- Pb2Cd2S3Te [Cm], (010) surface, 10.2 Å film: GGA-PBEsol (remark: doubtful: the cells may differ in a second way, such as a distortion that only some of them made, so their differences needn't come from the stated change) surface energy 0.38 J/m2
- Ca2BN2F(001) slab [Pnma], 14.9 Å film: r²SCAN electron affinity 1.79 eV
- HgCd5SSe5 [R3], Al_Cd center (site 2 of 3), 1 in 10: HSE computed widest gap near the Fermi level 1.122 eV, computed gap between filled and empty levels 0.000 eV
- AuLaSrSTe2(010) slab [Cmcm], 14.4 Å film: HISS+SOC electron affinity 2.68 eV
- PdNbSi(110) slab [Pnma], 4.9 Å film: GGA-PBEsol surface energy 2.40 J/m2
- Pt2SSe3, neutral v_Pt center (next to 2 S and 4 Se) in a sheet, 24-atom cell: GGA-PBEsol ionization potential 5.27 eV
- ScHfN [P3m1], (11-20) surface, 6.4 Å film: r²SCAN work function 3.23 eV
- YLa5As6(010) slab [C2/m], 12.8 Å film: HSE computed band gap 0.15 eV
- Ni4Pt(110) slab [I4/m], 4.0 Å film: r²SCAN mean distance to the nearest neighbour 2.374 Å, distance between the film's outermost nuclei 2.922 Å, shortest distance between two atoms 2.345 Å
- Al5CoRu4 [P4/mmm]: PET-OMat-S (machine-learned potential) volume 13.2 Å³/atom
- Mn3LiS4F2 [P-3m1]: r2SCAN+rVV10 density of states within about 0.4 eV of the Fermi level 0.279 states/eV per atom, spin polarisation near the Fermi level 80.00 %, largest spin moment on one atom 4.166 μB
- ZnAu2Pd9 [P4/mmm], neutral Pd_Au center, 24-atom cell: r²SCAN density of states within about 0.4 eV of the Fermi level 1.116 states/eV per atom
- Ag4SrGe2 [P2/m], neutral Ag_i center, 28-atom cell: r²SCAN density of states within about 0.4 eV of the Fermi level 0.302 states/eV per atom
- LaCa3Sr2Te6 [C2/m], Ba_Sr center, 1 in 6: r²SCAN lattice constant a 20.09 Å, lattice constant b 4.595 Å, lattice constant c 9.242 Å, mean distance from the doped site to its 6 nearest neighbours 3.397 Å, change in volume per atom 0.988 %
- YScAu2Ge2 [P3m1], (11-20) surface, 4.4 Å film: rMS-RPBEl (remark: doubtful: it includes the strain energy of another functional's geometry) surface energy 1.21 J/m2
- CoIr(001) slab [I4_1/amd], 5.6 Å film: HISS (remark: doubtful) work function 4.68 eV
- Ru3Mn3V2 [R3m], neutral Va_Mn center (next to 1 Mn, 7 Ru and 6 V), 32-atom cell: r2SCAN+rVV10 (remark: doubtful) density of states within about 0.4 eV of the Fermi level 0.820 states/eV per atom, spin polarisation near the Fermi level 7.17 %, net spin moment of the cell 38.1 μB, largest spin moment on one atom 3.760 μB
- AlCuNi(110) slab [I4mm], 4.1 Å film: GGA-PBEsol work function 4.69 eV
- pyrochlore indium disilicate, W_In center, 1 in 8: TASK (remark: doubtful: the moment doesn't fit the electron count, so bands are partly filled on this k-mesh) net spin moment of the cell 1.111 μB, largest spin moment on one atom 0.887 μB
- chalcopyrite zinc germanium diarsenide [I-42d], bromine atom occupying an arsenic lattice site, 1/16 substitution: r2SCAN+rVV10 (remark: doubtful: it includes the strain energy of another functional's geometry) substitution energy 0.83 eV
- cesium iodate [Pmn2_1]: r²SCAN shear modulus (Hill average) 14.97 GPa, Young's modulus (Hill average) 37.13 GPa, Poisson's ratio (Hill average) 0.240, longitudinal speed of sound in a polycrystal 2.960 km/s, transverse speed of sound in a polycrystal 1.731 km/s, elastic Debye temperature 209.0 K
- MoWTe4, Ta_W center in a sheet, 1 in 6: GGA-PBEsol work function 4.94 eV
- GaAl2Cu2NiZrSc2 [Amm2]: r²SCAN computed band gap 0.00 eV
- Pt7Ti [C2/m], Mg_Ti center, 1 in 4: r²SCAN lattice constant a 5.544 Å, lattice constant b 5.542 Å, lattice constant c 8.375 Å, mean distance from the doped site to its 12 nearest neighbours 2.767 Å, change in volume per atom -0.022 %